DFT results

With r²SCAN+rVV10, we obtain for a cubic Si(110)/cubic La₂Hf₂O₇(110) junction a work per unit area to separate the interface into two free surfaces of 1.34 J/m2, a smallest cross-interface atomic separation of 1.72 Å and an interface dipole barrier of 2.06 eV.